DFT results

formula  symmetry  functional  remark  hole effective mass (harmonic mean over directions) [m0]
cubic K$_2$O$_6$TeTi  Fm-3m  mBEEF  doubtful  1.361